Computed values

compound; space group; system; functional; remark; ΔEB(Li 1s) relative to Li_Ga (q = -2) [eV]
beta-gallium oxide; C2/m; substitutional C on the O site adjacent to a Li interstitial defect, charge -1, on the O site with 4 Ga at 1.87 to 2.07 Å, atom: Li with 3 O at 1.80 to 1.89 Å, 1 C at 2.21 Å and 2 Ga at 2.25 to 2.30 Å, part of the defect; HSE06 ΔSCF on r2SCAN geometries; such values missed their lab check, which had only other elements; 0.72